Computed values

| Formula | Theory | Remark | Result |
|---|---|---|---|
| cubic Cu₃NbSe₄ (110)/tetragonal CuBSe₂ (101) | r²SCAN+rVV10 with HSE06 band edges | - | valence band discontinuity ΔE_v (positive if higher in Cu₃NbSe₄) -0.460 eV; conduction band discontinuity ΔE_c (positive if higher in Cu₃NbSe₄) -0.657 eV |
| cubic CaO (100)/tetragonal Ba₂PbO₄ (001) | r²SCAN+rVV10 with HSE06 band edges | - | valence band discontinuity ΔE_v (positive if higher in CaO) 0.148 eV; conduction band discontinuity ΔE_c (positive if higher in CaO) 3.05 eV |
| cubic CaS (100)/tetragonal Ba₂CaWO₆ (001) | r²SCAN+rVV10 with HSE06 band edges | - | valence band discontinuity ΔE_v (positive if higher in CaS) 1.67 eV; conduction band discontinuity ΔE_c (positive if higher in CaS) 0.819 eV |
| cubic ZnS (110)/tetragonal SnO₂ (100) | r²SCAN+rVV10 with HSE06 band edges | - | valence band discontinuity ΔE_v (positive if higher in ZnS) 2.15 eV; conduction band discontinuity ΔE_c (positive if higher in ZnS) 2.70 eV |
| Fm-3m KF(100) on R-3m RbNdS2(10-14) | r²SCAN+rVV10 with HSE06 band edges | 4f levels left out | valence band discontinuity ΔE_v (positive if higher in KF) -4.08 eV; conduction band discontinuity ΔE_c (positive if higher in KF) 1.24 eV |
| rock-salt NaI (100)/tetragonal Ba₂OTe (001) | r²SCAN+rVV10 with HSE06 band edges | - | valence band discontinuity ΔE_v (positive if higher in NaI) -1.66 eV; conduction band discontinuity ΔE_c (positive if higher in NaI) 0.394 eV |
| cubic RbF (100)/cubic ScF₃ (100) | r²SCAN+rVV10 with HSE06 band edges | - | valence band discontinuity ΔE_v (positive if higher in RbF) 2.44 eV; conduction band discontinuity ΔE_c (positive if higher in RbF) 1.39 eV |
| rhombohedral KTbS₂ (101̄4)/monoclinic Ga₂O₃ (100) | r²SCAN+rVV10 with HSE06 band edges | 4f levels left out | valence band discontinuity ΔE_v (positive if higher in KTbS₂) 2.30 eV; conduction band discontinuity ΔE_c (positive if higher in KTbS₂) 1.27 eV |